DFT results

compound  functional  remark  result
a-S0.65Ga0.3Ge0.05  r2SCAN+rVV10  a learned potential made the glass  mass density (ρ) 3.095 g/cm³; Young modulus 30.1 GPa; average bond length 2.278 Å; formation energy E_f -0.514 eV/atom
amorphous Ge37Si13Se31Te19  r2SCAN+D3  a learned potential made the glass  energy of formation -0.0849 eV/atom
amorphous Hf64Sc28Al8 oxynitride with 22% N  r2SCAN with HSE06's shift  a learned potential made the glass  calculated optical gap E_opt from Tauc extrapolation 3.93 eV; refractive index at 633 nm 2.225
a-Te0.59Ge0.25As0.16  r2SCAN+D3  a learned potential made the glass  energy of formation 0.0673 eV/atom
amorphous hafnium yttrium lanthanum silicon oxynitride (Y/(Hf+Y+La+Si) = 0.29, La/(Hf+Y+La+Si) = 0.26, Si/(Hf+Y+La+Si) = 0.14, N/(N+O) = 0.19)  r2SCAN+rVV10  a learned potential made the glass  mass density (ρ) 6.493 g/cm³; Young modulus 99.0 GPa; average cation coordination 5.90; average bond length 2.251 Å; formation energy E_f -3.25 eV/atom
amorphous Hf38Al29Lu19Si14 oxide  r2SCAN+rVV10  a learned potential made the glass  mass density (ρ) 6.855 g/cm³; Young modulus 131 GPa; average cation coordination 5.46; average bond length 2.013 Å; formation energy E_f -3.49 eV/atom
amorphous Si93Al7 oxide  r2SCAN with HSE06's shift  a learned potential made the glass  calculated optical gap E_opt from Tauc extrapolation 7.49 eV; refractive index at 633 nm 1.484
a-Se0.6Ge0.29Sb0.11  r²SCAN  a learned potential made the glass  static dielectric constant 14.6
a-Ge0.48Se0.45S0.07  r2SCAN+rVV10  a learned potential made the glass  mass density (ρ) 4.614 g/cm³; Young modulus 28.0 GPa; CN_avg 2.96; average bond length 2.478 Å; formation energy E_f -0.139 eV/atom
a-Te0.88As0.12  r2SCAN+rVV10  a learned potential made the glass  mass density (ρ) 5.657 g/cm³; Young modulus 18.8 GPa; CN_avg 2.32; average bond length 2.791 Å; formation energy E_f 0.127 eV/atom
a-Se0.83Ge0.17  HSE  a learned potential made the glass  calculated energy gap excluding band tails 2.31 eV
a-Te0.48Ge0.24Sb0.22Si0.06  HSE  a learned potential made the glass  calculated energy gap excluding band tails 1.30 eV
a-Si-N-C (7 at.% N and 6 at.% C, balance Si, 2.336 g/cm3)  r2SCAN+rVV10  a learned potential made the glass  Young modulus 125 GPa; average bond length 2.260 Å; formation energy E_f 0.170 eV/atom; p -2.4 GPa
a-As-Se-Te-S (28 at.% Se, 17 at.% Te and 5 at.% S, balance As)  r2SCAN with HSE06's shift  a learned potential made the glass; this method failed a lab check: Tauc gap, between like materials  calculated optical gap E_opt from Tauc extrapolation 1.06 eV
a-InZnOx (In:Zn = 73:27)  r2SCAN+rVV10  a learned potential made the glass  mass density (ρ) 6.569 g/cm³; Young modulus 99.7 GPa; average cation coordination 5.20; average bond length 2.117 Å; formation energy E_f -1.71 eV/atom
a-Ta0.81Ti0.13Pb0.06O2.34  r2SCAN with HSE06's shift  a learned potential made the glass  calculated optical gap E_opt from Tauc extrapolation 4.34 eV; refractive index at 633 nm 2.133
amorphous silicon calcium oxynitride (Ca/(Si+Ca) = 0.41, N/(N+O) = 0.17)  r2SCAN+rVV10  a learned potential made the glass  mass density (ρ) 2.823 g/cm³; Young modulus 83.2 GPa; average cation coordination 4.88; average bond length 2.043 Å; formation energy E_f -2.83 eV/atom
amorphous silicon aluminum barium oxynitride (Al/(Si+Al+Ba) = 0.1, Ba/(Si+Al+Ba) = 0.07, N/(N+O) = 0.65)  r2SCAN with HSE06's shift  a learned potential made the glass  calculated optical gap E_opt from Tauc extrapolation 4.77 eV; refractive index at 633 nm 1.879
amorphous silicon tantalum yttrium oxynitride (Ta/(Si+Ta+Y) = 0.17, Y/(Si+Ta+Y) = 0.11, N/(N+O) = 0.3)  HSE  a learned potential made the glass  calculated bandgap with tail states 3.52 eV
a-ZnSnInOx (Zn:Sn:In = 44:29:27)  r²SCAN  a learned potential made the glass  static dielectric constant 15.2
a-Si0.41La0.39Al0.2O1.71  a learned potential  -  mass density (ρ) 4.169 g/cm³; atomic number density 69.05 atoms/nm³; mean coordination of the cations 5.299
amorphous Ge21Se79  r²SCAN  a learned potential made the glass  static dielectric constant 7.21
a-Al0.61Zr0.31Hf0.08O1.7  r2SCAN with HSE06's shift  a learned potential made the glass  calculated optical gap E_opt from Tauc extrapolation 5.48 eV; refractive index at 633 nm 1.899
amorphous Hf52Y33Sc15 oxide  r²SCAN  a learned potential made the glass  static dielectric constant 19.9
amorphous aluminum magnesium hafnium oxynitride (Mg/(Al+Mg+Hf) = 0.15, Hf/(Al+Mg+Hf) = 0.07, N/(N+O) = 0.28)  r²SCAN  a learned potential made the glass  static dielectric constant 9.35
amorphous lanthanum hafnium oxynitride (Hf/(La+Hf) = 0.38, N/(N+O) = 0.1)  r2SCAN+rVV10  a learned potential made the glass  mass density (ρ) 7.355 g/cm³; Young modulus 93.3 GPa; average cation coordination 6.37; average bond length 2.347 Å; formation energy E_f -3.51 eV/atom
amorphous Ga49Si29In22 oxide  r2SCAN+rVV10  a learned potential made the glass  mass density (ρ) 4.613 g/cm³; Young modulus 93.9 GPa; average cation coordination 4.61; average bond length 1.900 Å; formation energy E_f -2.24 eV/atom
a-Se0.92As0.08  r2SCAN+rVV10  a learned potential made the glass  mass density (ρ) 4.208 g/cm³; Young modulus 11.5 GPa; CN_avg 2.08; average bond length 2.371 Å; formation energy E_f 0.0679 eV/atom
a-Sn0.46Mg0.21Ga0.18In0.15O1.62  r²SCAN  a learned potential made the glass  static dielectric constant 13.2
a-Se0.46As0.39Ge0.08S0.07  r2SCAN with HSE06's shift  a learned potential made the glass  refractive index at 1550 nm 2.822
amorphous As30Te59Se11  r2SCAN with HSE06's shift  a learned potential made the glass  refractive index at 1550 nm 4.416
amorphous Zr0.73Ni0.22Cu0.05 alloy  r²SCAN  a learned potential made the glass  mass density (ρ) 6.961 g/cm³; CN_avg 12.3; average bond length 3.047 Å; formation energy E_f -0.101 eV/atom